Compound  Space group  System  Method  Remark  Result
monoclinic gallium oxide  -  C-Mg pair (CO–MgGa), lowest-energy configuration for each charge state  DD-r²SCAN  the supercell may bias an open shell's anisotropy; not checked against measurements  P$_{min}$ (q = 0), lowest principal value of the elastic dipole tensor P$_{ij}$ (P > 0 for expansion) -0.7 eV; intermediate eigenvalue of the elastic dipole tensor in charge state 0 (positive for lattice expansion) 10.9 eV; maximum eigenvalue of the elastic dipole tensor P$_{ij}$ for q = 0 (positive = expansive) 13.6 eV
adsorbed CH$_2$NH$_2$ on Co(0001)  -  -  r²SCAN+rVV10//rev-vdW-DF2  the same calculation in rev-vdW-DF2 missed its lab check  formation energy relative to CH$_4$(g), NH$_3$(g) and H$_2$(g) 0.68 eV
Cl_Ta in TaSi$_2$(10-12) (Si-terminated, site depth 0.8 Å)  -  structural relaxation displaces chlorine from the site  RPBE on rescaled rev-vdW-DF2 geometries  the same calculation in rev-vdW-DF2 missed its lab check on pure metals; metastable, as the impurity lies over 1 eV lower away from the site  E$_{sub}$ (Cl from HCl(g) − ½H$_2$(g), Ta to Ta(s)) 2.28 eV; energy change on moving the impurity to this site from an equivalent site 4.2 Å below the surface -3.75 eV
Ta located at the Σ7 (321)[-111] symmetrical tilt grain boundary in body-centred cubic Mo  -  X_Mo substitutional at the GB, distance to GB plane 2.3 Å, one X atom per 0.93 nm²  DFT (r2SCAN)  this method missed its lab check  energy of the segregated solute minus that of the solute on a substitutional site in bulk Mo 0.00 eV
aqueous-phase hydrolytic Si–Br bond scission facilitated by NH$_3$ in the Si(SiH$_3$)$_3$–Br cluster representing a halogen-etched Si surface  -  direct mechanism with no adduct intermediate, 3 additional explicit waters, etchant concentration 1 mol/L  B3LYP-D4/C-PCM  this method missed its lab check; rough, as its top isn't a saddle  ΔG(lower → upper point) at T = 25 °C using the barrier-determining pair from ωB97M-V 38.8 kJ mol⁻¹
a-InGaO (In:Ga = 1:5)  -  O atom (neighbours Ga at 1.83 Å (which has 4 O), Ga at 1.97 Å (5 O), In at 2.11 Å (4 O); 5.81 Å from the defect) at an O vacancy holding one H (charge 0; as H on metal; the missing O was bonded to 3 Ga; nearest metals Ga at 1.8 Å, Ga at 1.8 Å, Ga at 2.4 Å, Ga at 3.4 Å and Ga at 3.5 Å)  LAK on r²SCAN geometries  not checked against measurements; a learned potential made the glass; this form is never the stable one in HSE06  one-third of the trace of the ¹⁷O hyperfine tensor -54.1 MHz; principal ¹⁷O hyperfine coupling constant of smallest magnitude -41.1 MHz; principal value of A(¹⁷O) with the second-largest magnitude -41.3 MHz; largest-magnitude principal value of the ¹⁷O hyperfine tensor -79.8 MHz
wurtzite AlN:Si with 6.25% cation-site substitution and 2.08% of cation sites vacant for charge compensation  -  unstressed single-domain crystal, disorder represented by a single Al$_{44}$Si$_3$N$_{48}$ quasirandom cell  r²SCAN+rVV10  this method missed its lab check  piezoelectric tensor component d$_{33}$ 5.2 pm/V; piezoelectric tensor component d$_{31}$ -2.1 pm/V; piezoelectric tensor component d$_{15}$ -2.7 pm/V; effective piezoelectric coefficient d33,f of a clamped film along c 4.04 pm/V
adsorbed RhCl(CO)$_2$ on Rh(111)  -  -  r²SCAN+rVV10//rev-vdW-DF2  the same calculation in rev-vdW-DF2 missed its lab check on binding energies; the slab's lower magnetic state isn't used  G$_{ads}$ (harmonic), 10 Pa, 200 °C -2.73 eV; G$_{ads}$ (harmonic), 10 Pa, 300 °C -2.44 eV; G$_{ads}$ (harmonic), 10 Pa, 400 °C -2.16 eV
Σ77 (8-23)[11-2] symmetric tilt grain boundary in fcc Ir  -  -  LAK + Landauer transport  the same calculation in r2SCAN missed its lab check  area-normalized resistance 0.455 fΩ m²; mean electron reflection probability 47.7 %; area-normalized Landauer conductance 1.049 ×10¹⁵ S/m²
gaseous Os(OH)  -  name: hydroxoosmium  CCSD(T)//ωB97X-D3(BJ)  not checked against measurements; includes a large, rough spin-orbit shift  first vertical ionization energy 8.44 eV
Y,Gd-codoped m-Hf$_{0.5}$Zr$_{0.5}$O$_2$ (P21/c), 6.25% Y and 6.25% Gd per cation site, compensating V_O on 3.12% of O sites  -  zero pressure, one Hf$_{14}$Zr$_{14}$Y$_2$Gd$_2$O$_{62}$ SQS  HSE06 on r²SCAN+rVV10 geometries  not checked against measurements; 4f levels left out  ΔE$_{HOMO}$ relative to the polar Pca2_1 phase, aligned at the anions -0.02 eV; ΔE$_{CBM}$ vs polar Pca21 phase (anion alignment) -0.09 eV
an isolated pair of neutral Mn and Ru atoms  -  lowest electronic state found, head-on collision, by centre-of-mass energy  scalar-relativistic r²SCAN  not checked against measurements  minimum interatomic separation R$_{min}$ in a collision at 1000 eV 0.598 Å; minimum interatomic separation R$_{min}$ in a collision at 3000 eV 0.4172 Å
the gas-phase reaction InCl3(CO) → InCl3 + CO  -  -  PBE0-D3(BJ)  this method missed its lab check  bond dissociation enthalpy (BDE) at 298 K 33.1 kJ mol⁻¹; ΔS(298 K, 1 bar) for the reaction 123 J/(mol K)
Si$_{0.5}$Ge$_{0.5}$(100)-2×1 with 1 ML of H (one on every dimer atom)  -  surface Ge atom (bonded to H and 3 Si; level with the surface's top heavy atom)  r²SCAN on r²SCAN+rVV10 geometries  one random arrangement of the alloy  ground-state partial charge on Ge from Bader analysis 0.02 e; atoms-in-molecules (AIM) charge on Ge with the core vacancy present and its charge counted -0.60 e
B20 cobalt monosilicide  P2$_1$3  P-on-Co substitution (PCo)  RPBE  not checked against measurements  P$_{min}$, lowest principal value of the elastic dipole tensor P$_{ij}$ (P > 0 for expansion) 5.0 eV; intermediate eigenvalue of the elastic dipole tensor (positive for lattice expansion) 9.6 eV; largest eigenvalue of the defect force-dipole tensor (positive when the defect expands the lattice) 16.7 eV
amorphous InGaZnO$_4$ (a-InGaZnO$_4$)  -  O atom (bonded to 1 Ga and 3 Zn; 2.79 Å from the defect) at interstitial H (charge -1; as H on metal; nearest metals In at 1.8 Å, Zn at 2.0 Å, Ga at 2.9 Å, Ga at 3.0 Å and Ga at 3.2 Å)  LAK on r²SCAN geometries  such values missed their lab check; a learned potential made the glass; usually not the lowest form at this charge; includes a lasting rearrangement of the glass  ¹⁷O quadrupolar coupling constant C_Q -2.88 MHz